Computed values

Crystal	Symmetry	System	Theory	Remark	Result
Mo2RuTe4	P-1	(100) surface, 13.8 Å film	PET-OMAD-S (machine-learned potential)	-	E_surf 0.28 J m-2
Pd₂Te₂SeS	-	Cl_{Se} in a sheet, sublattice concentration 1/4	optPBE-vdW	doubtful: it includes the strain energy of another functional's geometry	substitutional energy -0.46 eV